First-principles data

(2×2) phase of fcc-site O on Ir(111) at 1/4 ML coverage, C atom (in C3H9AlN; bonded to 3 H and N; one of 3 alike) of reacted AlH3(NMe3) (split into C3H11AlN (on Ir and O) and H (on Ir)), coverage 0.98 per nm² by r2SCAN ΔSCF on r2SCAN+rVV10 geometries (remark: its lab check passed, but had no case like this; other products may be lower; the hole is probably overscreened in this small cell) -> binding energy of the C 1s photoemission line (zero at the Fermi level, calibrated using one measured line) 286.95 eV
adsorbed CH₂ on Al-terminated Ni₂Al₃(101̄1) by rev-vdW-DF2 (remark: this method missed its lab check) -> formation energy (reference species: CH₄(g), H₂(g)) 0.23 eV
outward N diffusion at Mo(111), the most weakly bound atom of an adsorbed layer of 9.7 N atoms/nm² (5 per cell), with the others left on the surface, from its most stable site up to 2.15 Å deep to that on the surface by rev-vdW-DF2 (remark: not checked against measurements; the layer reconstructs the surface, and other reconstructions may be lower; metastable, as a structure with one of the layer's atoms under the surface lies lower; a whole plane shifted sideways, so it may depend on the slab's size; the saddle leads to a state with another adatom moved) -> overall classical barrier height (ZPE excluded) 1.26 eV
zirconium silicate model compound SiF₃-OZr(OH)₃ undergoing Si–O cleavage by HF in aqueous medium, 3 further explicit waters, etchant at 1 mol/L, associative path by r2SCAN-D4/SMD//B3LYP-D4 (remark: this method missed its lab check; includes the metal's uptake of water; the metal may hold too few waters; forms with a further bridge, which can be much lower, were left out) -> Gibbs free energy of association of the separated reactants into the reactant complex at 25 °C -47.2 kJ/mol, ΔG‡(TS1) vs. separated reactants (Si–F formation, 25 °C) -34.5 kJ/mol, Gibbs free energy at 25 °C of adduct intermediate Int1 referenced to the infinitely separated reactants -55.2 kJ/mol, TS2 free energy vs. free reactants (2 H transfers, 25 °C) -22.1 kJ/mol, Gibbs free energy of the second intermediate (adduct) relative to the separated reactants at 25 °C -39.6 kJ/mol, ΔG(TS3, Si–O formation) vs. separated reactants at 25 °C -25.7 kJ/mol
H_i close to the Si(110)–SiO₂ boundary, 0.3 Å into the Si from interface 1, bonded to 1 Si at charge +1, bonded to 1 Si at charge -1 by HSE06 (remark: one site in one model; shallow levels aren't counted) -> stable charge state at the Si VBM 1 e, equilibrium defect charge for the Fermi level at EC of Si -1 e
As substituting for Si at the coincidence interface of tetragonal MoSi2(110) with two sheets of graphene, one solute atom per 0.71 nm², matched at 4:13 surface cells, rotated by 13.9°, graphene strained by 2.1% and 1.8% by rev-vdW-DF2 (remark: not checked against measurements; an idealized interface, with no sites tried inside the graphene) -> energy change on moving the solute from a substitutional site in bulk MoSi₂ to the most stable segregation site -0.86 eV
bare AlN(10-10), ordered monolayer of the thiol C11H24S (R-SH → RS* + H*, R = undecyl, H* on a surface anion), 2.59 molecules per nm², 2 per cell by rev-vdW-DF2 (remark: not checked against measurements) -> SAM formation energy per molecule vs the unfunctionalized surface and gas-phase precursor (negative if exothermic) -3.85 eV, monolayer formation energy per unit area from the uncoated surface and the gas (negative if favourable) -10.0 eV/nm²
zinc blende Si₀.₅Ge₀.₅, interstitial Mn atom, an ordered alloy, charge +2, spin 5/2, about Td symmetry, nucleus: Ge with 4 Si at 2.40 Å, 4.91 Å from the atom with the most spin, mean of 4 alike by r2SCAN on HSE06 geometries -> local spin population from Voronoi analysis 0.022 electrons
GaN, Fe-for-Ga substitution paired with a Be-for-Ga substitution, charge 0, spin 3, about C1 symmetry by DD-PBE0 on HSE06 geometries (remark: a state with opposed spins is lower; not HSE06's ground state) -> sum of Be atomic spin populations 0.02 electrons, sum of Fe atomic spin populations 4.08 electrons, sum of Ga atomic spin populations 0.10 electrons, sum of N atomic spin populations 1.80 electrons
α-quartz GeO₂ in P3₁21, no. 152, V_O-mediated S_O diffusion, path: the lowest for long-range travel along one line, charge +2 by r2SCAN (remark: a rival form or path lies close; depends on the cell's size; it may have changed its form; not checked against measurements) -> Em at +2% biaxial (001) in-plane strain 2.934 eV
hydroxylated m-HfO₂(1̄11) with terminal and bridging OH coverages of 2.3 and 2.3 nm⁻², N atom (bonded to 2 C and Hf; one of 4 alike) of intact adsorbed Hf(NEt2)4, coverage 0.57 per nm² by r2SCAN on r2SCAN+rVV10 geometries (remark: at best metastable, as a reacted form is lower) -> Bader effective charge of nitrogen in the ground state -1.28 e, atoms-in-molecules (AIM) charge on N with the core vacancy present and its charge counted -1.20 e, core-hole-induced increase in the adsorbate's Bader electron count (overestimates CT) 0.12, max–min spread in initial-state N 1s chemical shifts among like atoms 0.61 eV
a shorted capacitor of wurtzite Al0.67Sc0.33N (0001) between Mo(110) electrodes, 8 cation planes thick, ordered alloy with zigzag chains of the rarer cation, bcc Mo strained to fit the film, abrupt single-domain model, with Nb in place of the metal of the electrode's first plane at its top interface, polarized toward the top interface by LDA on r2SCAN+rVV10 geometries (remark: not checked against measurements) -> out-of-plane electric field in the film (negative when opposite to the polarization) 1.5 MV/cm
4H-SiC in P63mc, As on Si's site next to Sc on Si's site, 4H polytype, charge +1, spin 1/2, on the hexagonal site of Si and the quasi-cubic site of Si, about Cs symmetry, nucleus: Si with 4 C at 1.86 to 1.88 Å, 1.86 Å from the atom with the most spin, mean of 2 alike by HSE06 (remark: the isotropic part lacks core polarization) -> isotropic part of the ²⁹Si hyperfine tensor 29.1 MHz, axial component b of the ²⁹Si hyperfine tensor (A∥ = a + 2b) 0.65 MHz
silicon dangling bond back-bonded to three oxygen atoms near the interface of SiO₂ with Si₀.₇₅Ge₀.₂₅(110) coherently strained to Si, 4.3 Å into the amorphous SiO2 from interface 2, total charge 0, reaction: Si-H + HCl → Si-Cl + H2 by r2SCAN + transition-state theory with a kT/h prefactor (remark: one path at one site in one model; not checked against measurements) -> log10 of the ZPE-corrected reverse rate constant in s⁻¹ at 125 °C -19.1, log10 of the ZPE-corrected reverse rate constant in s⁻¹ at 400 °C -5.8
reaction CH* → C* + H* on Ni-terminated δ-Ni2Si(100) (axes b < a < c) precovered with 13.4 Si per nm², 1.05 nm² cell by harmonic transition-state theory on rev-vdW-DF2 (remark: this method missed its lab check on clean surfaces' barriers; the surface itself rearranges) -> log10 of the reverse reaction rate per site in s⁻¹ at unit coverages and 300 °C 1.5
a regular Si-O bond near the interface of HfO2/SiO2 on Si0.75Ge0.25(001) strained to Si, 1.7 Å into the amorphous SiO2 from interface 1, the upper (001) face of Si0.75Ge0.25 against SiO2, total charge 0, reaction: among the atoms of Si-O + H2O, a step that breaks Hf-O and O-H and forms O-H and Si-O by r2SCAN (remark: one path at one site in one model; an end point may not be fully relaxed; not checked against measurements) -> initial-state energy relative to the isolated neutral site and gas-phase H₂O -1.64 eV, ΔEFS vs. neutral site + H₂O(g) 0.75 eV
h-BN in P63/mmc, O on N's site, net spin 0 μB at charge +1 and 1 μB at charge 0 by r2SCAN (remark: from an extrapolated curve; such barriers missed their lab check, and real ones can be far lower) -> classical electron-capture energy barrier from the crossing of the configuration-coordinate curves, initial charge +1 0.04 eV, nonradiative electron capture barrier in the Marcus approximation, charge state +1 before capture 0.08 eV, Marcus hole-capture barrier, q = 0 1.65 eV
gaseous Sn(dmamp), name: (1-dimethylamino-2-methyl-2-propoxo)tin by binary-encounter-Bethe (BEB) theory on Hartree-Fock orbitals with an ωB97M-V threshold (remark: this method missed its lab check) -> peak electron-impact total ionization cross section (TICS) 23.2 Å²
the aqueous cleavage of the Si-N bond of Si(NH2)2(OH)-N(SiH3)2 (a cluster model of silicon nitride) by HF with H3PO4, 3 further explicit waters, etchant at 1 mol/L, its parts already together, associative path by ωB97M-V/SMD//B3LYP-D4 (remark: this method missed its lab check; probably overstates the barrier, as another protonated group would leave first; ωB97M-V's Si-N barriers are far below those from measured etch rates) -> contribution of the gas-phase electronic energy to Δ‡G at T = 25 °C 63.7 kJ/mol, continuum solvation correction ΔΔG_solv to the free-energy barrier at 25 °C -3.0 kJ/mol, ΔZPVE term in ΔG‡ (25 °C) -14.0 kJ/mol, thermal correction to ΔH‡ at 25 °C (ZPE not included) 0.8 kJ/mol, entropic contribution (−TΔS‡) to the Gibbs free energy of activation at 25 °C -2.1 kJ/mol
the reaction Rh(CH2CHCH2)3* → Rh(CH2CHCH2)2(CH2CHCH)* + H* on Rh(111) precovered with 5.1 H per nm², 1.57 nm² cell by harmonic transition-state theory on r2SCAN+rVV10//rev-vdW-DF2 (remark: the same calculation in rev-vdW-DF2 missed its lab check on clean surfaces' barriers; the barrier may be far too high, as the path may not begin at the reactant's lowest pose; the barrier may be too low, as DFT didn't follow the whole path; the slab's lower magnetic state isn't used; may be too fast, as any rise to the separated fragments isn't counted) -> log10 of the forward rate constant in s⁻¹ at 200 °C 0.7, log10 of the forward rate constant in s⁻¹ at 300 °C 3.0, log10 of the forward rate constant in s⁻¹ at 400 °C 4.6
amorphous In-Zn oxide (In:Zn = 1:2), In atom (bonded to 5 O; 2.88 Å from the defect) at interstitial H (charge -1; as a hydroxyl; nearest metals Zn at 2.5 Å, Zn at 2.5 Å, In at 2.7 Å, In at 2.9 Å and Zn at 3.0 Å) by HSE06 on r2SCAN geometries (remark: such values missed their lab check, which had only other elements; a learned potential made the glass; it may ionize in a larger cell; metals trap two of the electrons, and in HSE06 such forms are almost never as stable as charge +1; includes a lasting rearrangement of the glass) -> indium-115 quadrupolar coupling C_Q 118 MHz
amorphous InGaZnO₄ with 6.9 OH/nm², band of the bend of OH bonded to Ga and W (the higher in wavenumber of 2 such; one mode per cell) at the reacting site after the step O-H* + WF6 → O-WF5* + HF, 1.2 nm² cell by rev-vdW-DF2 (remark: not checked against measurements; one small patch, and a learned potential made the glass; the product may have lower forms) -> integrated IR absorption intensity per cell, polarised along the surface normal 15 km/mol
Si₂N₂O in non-crystalline form, reaction Si-O + CH3OH → Si-OCH3 + H-O of one molecule with one Si-O bond, at one 1.61 Å bond picked as typical, with the attacked Si bonded to 3 O and 1 N, and the leaving O to 2 Si at an angle of 114° to the bond by rev-vdW-DF2 on r2SCAN+rVV10 geometries (remark: not checked against measurements; a learned potential made the glass) -> ΔE(free molecule + empty glass → pre-reaction complex) 1.74 eV
gas-phase dissociative ionization e⁻ + AsCl2(OiPr) → AsCl(OiPr) + Cl⁺ + 2 e⁻ by ωB97M-V//ωB97X-D3(BJ) (remark: not checked against measurements) -> thermochemical threshold Eth(0 K) 16.39 eV